At the r2SCAN level, Pt substituting for Ir (site 1 of 2) in Zr2MnIr2CuAl2 (space group P-4m2) (1 in 8) shows a lattice parameter along the a axis of 4.399 Å, a unit cell dimension c of 6.309 Å, an average distance from the dopant site to its 8 nearest neighbors of 2.708 Å and a relative variation of the volume per atom of 0.291 %.
According to optPBE-vdW, a neutral Al vacancy (site 2 of 5) in Y2CuAl7 (space group P4mm) (30-atom cell) has a DOS within ~0.4 eV of EF of 0.331 states/eV per atom.
According to SCAN+rVV10, the (100) surface plane of MgYSn₂ (space group I4/mmm, tetragonal) (4.5 Å film) (remark: doubtful) has a DOS within ~0.2 eV of EF of 0.966 states/eV per atom.
At the EAM (force field) level, PtAg₅ (space group P-62m, hexagonal) (remark: without LO-TO splitting) shows a maximum zone-center phonon frequency (no LO-TO splitting) of 182 cm-1.
At the r2SCAN+SOC level, the (10-10) surface plane of LaPdIn (space group P-62m, hexagonal) (13.1 Å film) shows a DOS within ~0.2 eV of EF of 0.750 states/eV per atom.
According to GW (G₀W₀@r2SCAN), NaCu3ZrTeSeS2 (space group Cm) has a computed E_gap of 2.10 eV.
According to PBEsol+DMFT, the (110) surface plane of NiAu₄ (space group I4/m, tetragonal) (4.5 Å film) has a highest long-lived on-site d-electron moment in the paramagnetic (PM) phase of 0.713 μB, a maximum equal-time d-shell moment of 1.031 μB and a QP mass enhancement of 2.965.
At the PBEsol+DMFT level, a Cl dopant on an O site (ClO) (site 1 of 2) in Mg₂FeTaO₆ (space group R3, rhombohedral) (4.17% Cl) (remark: not the ground state) shows a highest long-lived on-site d-electron moment in the paramagnetic (PM) phase of 4.754 μB and a maximum equal-time d-shell moment of 4.777 μB.
According to HSE06, the (10-10) surface plane of kotulskite (PdTe) (14.4 Å film) (remark: doubtful: it includes the strain energy of another functional's geometry) has a surface energy σ of 0.39 J m⁻².
According to PBEsol, the (010) surface plane of GaAl₃P₂Sb₂ (space group Cm, monoclinic) (6.2 Å film) has a computed E_gap of 0.18 eV.
At the LDA level, the (11-20) surface plane of LiYbPb (space group P-6m2, hexagonal) (9.7 Å film) shows a vacuum work function of 3.74 eV.
At the PBEsol level, the (010) surface plane of Sc₂MnRh₃ (space group Cmmm, orthorhombic) (13.1 Å film) shows a vacuum work function of 4.07 eV.
According to r2SCAN, MgAg₂GeO₄ (space group I-4, tetragonal) has a computed lowest direct bandgap of 0.997 eV.
According to HSE06, the (101) surface plane of Nb₂Pt (space group I4/mcm, tetragonal) (8.0 Å film) has a vacuum work function of 4.25 eV.
According to PET-OMat-S (machine-learned potential), Y₄Ir₇Ge₆ (space group Im-3m, cubic) has a bulk modulus of 152 GPa.
At the HSE06 level, the (110) surface plane of MoPt₅Cu₄ (space group P4/mmm, tetragonal) (3.9 Å film) shows a computed E_gap of 0.00 eV.
At the B3PW91 level, BeZnSeTe (space group R3m, rhombohedral) shows a computed largest gap near EF of 2.817 eV and a computed energy gap between occupied and unoccupied states of 2.817 eV.
According to HSE06, ordered RuAl₁.₅Ga₀.₅ (space group C2, monoclinic) has a V/N of 13.7 Å³ per atom.
According to r2SCAN+rVV10, a neutral Mo antisite on the Ta site (MoTa) (next to 6 Se) in TaMoSe₃Te (space group Pmm2, orthorhombic) (24-atom cell) has an average outward displacement of the defect's nearest neighbors of -0.027 Å and a max. displacement of host atoms of 0.031 Å.
According to PBEsol, a Fe dopant on a Ga site (FeGa) (site 2 of 3) in Ga₃AlBAs₅ (space group Cm, monoclinic) (1 in 15) (remark: doubtful: the moment doesn't fit the electron count, so bands are partly filled on this k-mesh) has a net spin magnetic moment per cell of 3.758 μB and a largest atomic spin magnetic moment of 2.841 μB.
According to BEEF-vdW, the (10-11) surface plane of PrAl₂Si₂ (space group P-3m1, trigonal) (6.4 Å film) has a net spin moment of 0.51 μ_B/atom.
At the M06-SX level, ordered Ta₀.₇₅Nb₀.₂₅P₂ (space group P1, triclinic) shows a computed E_gap of 0.00 eV.
According to PBEsol, neutral interstitial Si (Siᵢ) in Ba₃Ga₄Si₂ (space group C2/m, monoclinic) (27-atom cell) has a DOS within ~0.4 eV of EF of 0.454 states/eV per atom.
At the PET-MAD-S 1.6+D3(BJ) (machine-learned potential) level, a two-dimensional crystal of Hf₂ZrSnS₈ (space group C2/m, monoclinic) (3 layers) shows a cleavage energy Ecl of 0.35 J m⁻².